DFT results

Formula, Space group, System, Functional, Remark, Result
"dehydrated a-SiO₂ (strained, exposed Si sites, 1.4 free OH nm⁻²)", -, "C atom (in C4F6; bonded to 2 C and F) of reacted hexafluorobutadiene (inserted into a surface Si-O bond), surface coverage 0.69 nm⁻²", HSE06 ΔSCF on r²SCAN+rVV10 geometries, "not checked against measurements; one small patch, and a learned potential made the glass; the surface is metastable, as it has a lower form; other products may be lower", core-level C 1s binding-energy shift (relative to C bonded to 2 C and F in gaseous C4F6) -0.82 eV
amorphous SiOCN with 11% H (modelled as Si40O40N18C10H14), -, one NO molecule, transition-state theory on r²SCAN+rVV10, "not checked against measurements; the glass is a bond-switching model; the search can miss sites where the gas takes an electron or reacts; uncertain by an order of magnitude or more; a real film may be far more permeable; in some cells the top is approximate, as no saddle converged, or the gas only turns or shifts at the saddle", "log10 of the permeability in mol/(m s Pa) (dilute gas, 200 °C, median over 5 cells) -19.9; log10 of the permeability in mol/(m s Pa) (dilute gas, 400 °C, median over 5 cells) -18.4"
cubic RhAl, Pm3̄m, "Nᵢ defect, ground-state configuration, N adjacent to 2 Rh and 4 Al, N₂ gas as the N reservoir", r2SCAN meta-GGA, not checked against measurements, solution energy (without zero-point energy) 2.96 eV; solution energy (with zero-point energy) 2.98 eV
InGaZnO₄ quenched into the amorphous state at 3 K ps⁻¹, -, "Zn atom (neighbours O at 1.88, 1.91, 2.08 and 2.39 Å; nearest metal Zn at 3.08 Å; 2.67 Å from the defect) at interstitial H (charge +1; as a hydroxyl; nearest metals Zn at 2.6 Å, Ga at 2.6 Å, Zn at 2.7 Å, In at 2.8 Å and In at 3.2 Å)", r2SCAN meta-GGA, "such values missed their lab check; a learned potential made the glass; includes a lasting rearrangement of the glass; the sign means little, as η is near 1", quadrupole coupling C_Q of ⁶⁷Zn 43.7 MHz; field-gradient asymmetry η 0.87
"SiH2 adsorbed on Ru(0001), with a quarter layer of O in hcp hollows (2×2)", -, "coverage 0.99 per nm², intact", r²SCAN+rVV10, a bond of the surface opens, shortest bond from adsorbate Si to surface Ru 2.40 Å; shortest bond from adsorbate H to surface Ru 1.71 Å; shortest bond from adsorbate Si to surface O 1.63 Å; largest change in Si-H bond length on adsorption 0.226 Å
amorphous phase of In-Ga-Zn-O with 5:1:3 cation stoichiometry, -, "O atom (bonded to 1 In, 2 Ga and 1 Zn; 2.76 Å from the defect) at an O vacancy (charge +2; the missing O was bonded to 1 Ga and 2 Zn; nearest metals Zn at 2.4 Å, Zn at 2.5 Å, Ga at 2.7 Å, In at 2.9 Å and Ga at 3.4 Å)", r2SCAN meta-GGA, "not checked against measurements; a learned potential made the glass; without the cell's charged background, about 0.2 eV higher per unit of positive charge; with the core hole its sign may differ", initial-state O 1s binding-energy shift (relative to its element's mean in the defect-free film) 0.76 eV; initial-state O 1s binding-energy shift (relative to the same atom without the defect) -0.33 eV
L12 NbZn₃, Pm3̄m, -, RPBE, not checked against measurements, product ρλ of resistivity and mean free path (constant mean free path) 15.4 ×10⁻¹⁶ Ω m²
amorphous In-Ga-Zn oxide (In:Ga:Zn = 1:1:4), -, "O atom (bonded to 1 In and 3 Zn; 3.02 Å from the defect) at an O vacancy (charge 0; the missing O was bonded to 2 In and 2 Zn; nearest metals In at 1.8 Å, In at 2.2 Å, Zn at 2.4 Å, Zn at 3.0 Å and Zn at 3.4 Å)", LAK on r²SCAN geometries, such values missed their lab check; a learned potential made the glass; it may ionize in a larger cell, quadrupole coupling C_Q of ¹⁷O 2.37 MHz